DFT results

formula	symmetry	method	TDDFT principal electron energy-loss peak position [eV]
Re14RuOs	Amm2	time-dependent r2SCAN	28.8
W2MoB6	Cmcm	time-dependent r2SCAN	25.6
Re$_{4}$RuAl$_{3}$	P4/mmm	time-dependent r2SCAN	25.2